Calculated properties

optB86b-vdW on r2SCAN geometries run on tantalum mononitride (TaN) (P-62m), interstitial Co (Co(i)) diffusion (remark: not checked against measurements; may not be converged with the cell's size) finished: solution energy at the highest saddle (against bulk Co) = 6.99 eV
rev-vdW-DF2 run on bare GaN(10-10), band of the antisymmetric Ga-N stretch of N bonded to three Ga and Hf (mixed with the symmetric Hf-N stretch of N bonded to three Ga and Hf; the highest in wavenumber of 3 such; one mode per cell) at the reacting site after the step HfCl4 → HfCl3* + Cl*, 1.0 nm² cell (remark: not checked against measurements; the product may have lower forms) finished: infrared intensity (per cell, field normal to the surface) = 26 km/mol
ωB97M-V/SMD//B3LYP-D4 run on the aqueous cleavage of the Si-O bond of Si(OSiH3)2(O⁻)-OSiH3 (a cluster model of SiO2 in an alkali) by HF2⁻, 3 further explicit waters, etchant at 1 mol/L, associative path (remark: this method missed its lab check; the change with temperature is unreliable; continuum solvation is poor at so high a charge) finished: Gibbs energy barrier at 80 °C (largest rise from the reactants or any minimum reached first) = 54.9 kJ/mol, log10 of the Eyring rate per bond in s⁻¹ (80 °C, 1 mol/L of etchant) = 4.8
r2SCAN+rVV10 on rev-vdW-DF2 geometries run on bare Pt(111), ordered monolayer of the phosphonic acid C11H23O3P (R-PO(OH)2 → RPO3H* + ½ H2, R = undec-10-enyl), 3.75 molecules per nm², 1 per cell (remark: this kind of calculation missed its lab check; such changes were mostly too negative) finished: change in work function on coating = -1.57 eV
DD-r2SCAN run on 4H-silicon carbide (P6_3mc), Sc-Si pair (Sc(Si)–Si(C)), most stable geometry for each charge state (remark: its two charges lie on unlike sites or axes; not checked against measurements) finished: transition level above valence band (+1/0) = 0.92 eV, pressure coefficient of the transition level's height above the valence band (+1/0) = 33 meV/GPa, pressure coefficient of the transition level's depth below the conduction band (+1/0) = -30 meV/GPa
r2SCAN+rVV10//rev-vdW-DF2 run on atomic O adsorbed on Ru(10-15) precovered with 1.2 dmbd per nm², 1.69 nm² cell, dmbd: 2,3-dimethylbutadiene (remark: the same calculation in rev-vdW-DF2 missed its lab check on clean surfaces; the clean surface's cell may differ in width) finished: change in adsorption energy from the clean surface (positive if weaker) = -0.09 eV
LC-ωPBE-D3(BJ)/SMD//B3LYP-D4 run on Ge(OH)3–OGe(OH)3 + H3O⁺(aq) (Ge–O acid hydrolysis, GeO2 cluster model), 1 explicit waters beyond the reactants, c(etchant) = 1 mol/L, associative (remark: this method missed its lab check; with so few waters the barrier may be far off) finished: Gibbs energy barrier at 25 °C (largest rise from the reactants or any minimum reached first) = 55.0 kJ/mol, log10 of the Eyring rate per bond in s⁻¹ (25 °C, 1 mol/L of etchant) = 3.2
r²SCAN run on oxygen vacancy with incorporated hydrogen near the interface between amorphous HfO2 and the amorphous SiO2 beneath it, in the amorphous HfO2, 2.7 Å away from interface 1 (remark: one site in one model; includes a wider rearrangement of the stack; not checked against measurements) finished: binding energy (positive if bound) relative to a free H atom (Fermi level at the CBM of amorphous HfO2) = 3.87 eV
binary-encounter-Bethe (BEB) theory on G0W0 levels//ωB97X-D3(BJ) run on gaseous IF5, name: iodine pentafluoride (remark: not checked against measurements) finished: electron energy at the peak of the ionization cross section = 112 eV
rev-vdW-DF2 run on reaction of adsorbed BH3 with adsorbed F to give adsorbed BH2 and adsorbed HF on Mo(321) pre-covered with 10.8 F atoms per nm², lateral cell area: 1.11 nm² (remark: this method missed its lab check on clean surfaces' barriers) finished: reverse activation barrier from the separately adsorbed products = 0.54 eV
HSE06 run on interstitial F near the Si(001)/Si4O5N2 interface, within amorphous Si4O5N2, 0.6 Å off interface 2, attached to 1 Si in charge state q = +1, to 1 Si in charge state q = -1 (remark: one site in one model; includes a wider rearrangement of the stack; its rebonding leaves an atom further out short of a bond; this method missed its lab check) finished: transition level above valence band of Si (+1/0) = 0.68 eV, transition level below conduction band of Si (+1/0) = 0.45 eV, transition level above valence band of amorphous Si4O5N2 (+1/0) = 2.91 eV, transition level below conduction band of amorphous Si4O5N2 (+1/0) = 3.09 eV
DD-r2SCAN run on m-hafnia, C-Sc pair (C(O)–Sc(Hf)), most stable geometry for each charge state (remark: the supercell may bias an open shell's anisotropy; not checked against measurements) finished: slope of the formation energy with tensile biaxial strain in the (001) plane (charge +2, Fermi level at the valence band top) = -43 meV/%, slope of the formation energy with tensile strain under uniaxial stress along [100] (charge +2, Fermi level at the valence band top) = 34 meV/%
r²SCAN run on amorphous InZnO_x (In/Zn = 1/5), O atom (bonded to 1 In and 3 Zn; to 2 In and 2 Zn without the defect; 2.61 Å from the defect) at interstitial H (charge -1; as H on metal; nearest metals In at 1.8 Å, Zn at 2.7 Å, In at 2.8 Å, Zn at 2.9 Å and Zn at 2.9 Å) (remark: such values missed their lab check; a learned potential made the glass; usually not the lowest form at this charge; includes a lasting rearrangement of the glass) finished: quadrupole coupling C_Q of ¹⁷O = -3.47 MHz, field-gradient asymmetry η = 0.80
HSE06+D3(BJ)//r2SCAN+rVV10 run on Ir_6/m-ZrO2(-111) (clean surface), unreacted with the surface (remark: the same calculation in r2SCAN+rVV10 missed its lab check; the program warned about an electronic state) finished: energy of the heaped or upright form less the flat-lying form = -0.60 eV
rev-vdW-DF2 run on CH3 adsorbed on Si-terminated MnP-structured RhSi(011) (b < a < c) precovered with 12.6 Si nm⁻², lateral cell area: 1.58 nm² (remark: this method missed its lab check on clean surfaces; the search may have missed a lower arrangement of the layer) finished: adsorption energy (negative if bound) = -2.69 eV, change in adsorption energy from the clean surface (positive if weaker) = -0.05 eV
r²SCAN run on niobium monocarbide (NbC) (Fm-3m), tensile loading in the [110] direction, uniaxial stress state (remark: past the first instability in r2SCAN) finished: volume change (at 25% tensile strain) = 11.5 %, volume change (at 27.5% tensile strain) = 12.8 %, volume change (at 30% tensile strain) = 14.4 %, volume change (at 32.5% tensile strain) = 15.8 %, volume change (at 35% tensile strain) = 17.5 %, volume change (at 37.5% tensile strain) = 19.0 %
r²SCAN run on amorphous InGaO_x (In/Ga = 2/1), O vacancy holding one H (charge +1) (remark: not checked against measurements; a learned potential made the glass; with the core hole its sign may differ; some sites aren't minima in HSE06; some sites include a lasting rearrangement of the glass) finished: scatter (1σ) of the initial-state O 1s binding-energy shift (among 24 sites, each averaged over the O within 4 Å of the defect, relative to the same atoms without it) = 0.10 eV
r²SCAN run on Si on N's site with added H near the interface of Si3N4 on the polar faces of GaN, Ga-face GaN(0001)/Si3N4, interface no. 1, 3.9 Å on the GaN side (remark: one site in one model; includes a wider rearrangement of the stack; its depth differs with its charge; not checked against measurements) finished: binding energy (positive if bound) relative to a free H atom (charge +3 before and after) = 1.54 eV, binding energy (positive if bound) relative to a free H atom (charge +2 before and after) = 2.09 eV, binding energy (positive if bound) relative to a free H atom (charge +1 before and after) = 2.41 eV, binding energy (positive if bound) relative to a free H atom (charge 0 before and after) = 2.31 eV, binding energy (positive if bound) relative to a free H atom (Fermi level at the VBM of GaN) = 2.35 eV, binding energy (positive if bound) relative to a free H atom (Fermi level at mid-gap of GaN) = 1.60 eV
PBEsol on HSE06 geometries run on diamond cubic silicon, Zn-Cr pair (Zn(Si)–Cr(i)), charge +1, spin 3/2, about C3v symmetry, nucleus: Si with 4 Si at 2.35 to 2.37 Å, 6.03 Å from the atom with the most spin, mean of 6 alike (remark: may be spin-contaminated) finished: net spin on the atom (in its Voronoi cell) = -0.010 electrons
HSE06 on r2SCAN geometries run on amorphous Ga-Zn oxide (Ga:Zn = 5:1), O atom (bonded to 3 Ga; 3.33 Å from the defect) at interstitial H (charge +1; as a hydroxyl; nearest metals Ga at 2.4 Å, Zn at 2.5 Å, Zn at 2.5 Å, Ga at 2.6 Å and Ga at 2.8 Å) (remark: such values missed their lab check; a learned potential made the glass) finished: quadrupole coupling C_Q of ¹⁷O = 6.38 MHz
r²SCAN run on polar o-HfO2 co-doped on the cation sublattice with La (6.25%) and V (6.25%), all stresses relaxed to zero, one SQS model Hf28La2V2O64, homogeneous (not domain-wall) switching with polar and spacer layers swapped (remark: not checked against measurements) finished: energy of the reversed state relative to the start, with the dopants left in place = 2.8 meV per formula unit, spontaneous polarization (half the charge switched along c) = 40.2 μC/cm²
GGA-PBEsol run on diffusion of the pair of substitutional Si and a vacancy on Ni sites along the Σ9 (221)[1-10] symmetric tilt grain boundary in CsCl-type NiAl (remark: not checked against measurements; a path might leave an antisite behind; the defect's lowest form includes an antisite, and might come apart; a lower path may exist) finished: migration barrier in the easiest direction minus the bulk's = -0.05 eV, migration barrier in the easiest direction minus the bulk's, plus the segregation energy = -1.80 eV
RPBE at r2SCAN's lattice run on cubic calcium fluoride, O-O pair (O(F)–O(F)), charge +1, D2h symmetry, local vibrational mode: the 2nd highest of 2 (remark: may lie within the host's longitudinal optical band) finished: harmonic wavenumber = 454 cm-1
HSE06 on r2SCAN geometries run on InAlP2 (P-4m2) containing 1.4×10²¹ Cd atoms/cm³ in place of 12.5% of the Al atoms, periodically doped ordered alloy, neutral impurities, r2SCAN cell parameters from before doping, excluding SOC (remark: this method missed its lab check) finished: optical effective mass (undoped host with as many holes in rigid bands) = 0.667 m_e, unscreened plasma energy (undoped host with as many holes in rigid bands) = 1.68 eV